Computed values

Formula; System; Theory; Remark; Apparent activation energy relative to the separated reactants [eV]; Activation barrier relative to the adsorbed state [eV]; ΔE_TS, inhibited minus uninhibited surface, each at its best site [eV]
Ru (0001), bare; "reaction Hf(NMe2)4 → C8H23HfN4* + H* (by C-H scission; Hf(NMe2)4 = tetrakis(dimethylamido)hafnium) at a full inhibitor layer of diethyl sulfide (bound by Et2S → C2H5S* + C2H5*; 2.5 per nm²), less one molecule per cell,, 1.57 nm² of surface per supercell"; rev-vdW-DF2//r2SCAN+rVV10; "not checked against measurements; the inhibitors move aside, over an unknown barrier"; -0.24; 0.78; 2.60